Calculated properties

1. Mo(111) with adsorbed MoBr3: rev-vdW-DF2 (remark: some starts fell apart, so it may be short-lived) minimum Mo-Mo bond length between adsorbate and surface 2.42 Å, nearest surface Mo distance from adsorbate Br 2.71 Å, d(Mo–Br) in the adsorbate 2.78 Å